Calculated properties

Ba₄BiAsO (No. 63); HSE06 hybrid DFT; theoretical Eg^dir 1.15 eV; theoretical band gap in the presence of spin-orbit coupling 0.74 eV; theoretical smallest direct gap including spin–orbit coupling (SOC) 0.76 eV